crystal  symmetry  case  method  remark  surface energy [J/m2]
KHTe2O6F2(-113) surface  P1  -  r2SCAN+rVV10  -  0.6
Cs2W2O7(010) surface  P-1  -  r2SCAN  perhaps lowered by a distortion  0.2
Hf10Ge7(21-31) surface  P-31m  -  r2SCAN  -  1.9
Tl2ThTe3(10-1) surface  P2_1/m  -  r2SCAN+rVV10  -  0.2
Zr5Sn3O(11-22) surface  P6_3/mcm  -  r2SCAN  -  1.4
Os4GeSi3(201) surface  P2_1  -  r2SCAN  -  2.2
Mg3Sb2(01-12) surface  P-3m1  -  r2SCAN+rVV10  -  0.6
ScNi4Ge(111) surface  F-43m  another cut, no spin  r2SCAN  -  1.7
CaNi2Rh3  P6/mmm  (10-11) surface, no spin  r2SCAN  -  2.0
Zn5In2Sn5N12(100) surface  Cm  -  r2SCAN+rVV10  -  1.7
Zn7Be24SiTe32(110) surface  P-43m  -  r2SCAN  -  0.3
Ni2Cu2Zn3Ge(321) surface  Pn-3m  no spin  r2SCAN  -  1.4
rutile SnO2  P42/mnm  (310) surface  r2SCAN+rVV10  -  1.9
Pd5Pb3(010) surface  Pmmn  -  r2SCAN  -  0.8
LiSrCaMg2AlN4  P2/m  (22-1) surface  r2SCAN  -  0.9
Cu3Se2  P-421m  (201) surface  r2SCAN  -  0.5
CeNiZn(10-11) surface  P-62m  -  r2SCAN  -  1.3
Cs24Sn7Sb2Te23(1-10) surface  P1  -  r2SCAN  may be polar  0.2
CsAg7Bi8F32(111) surface  I4/mmm  -  PBEsol  -  0.2
Bi2B3Br3  I4/mcm  (301) surface  r2SCAN+rVV10  perhaps lowered by a distortion  0.2
Sc2In(AsO4)3(010) surface  Imma  -  r2SCAN  -  0.7
R-Nb2O5  C2/m  (111) surface  r2SCAN+rVV10  -  1.0
AgI(60-1) surface  C2/c  -  r2SCAN+rVV10  -  0.2
EuAl3(10-11) surface  P6_3/mmc  -  r2SCAN  -  1.0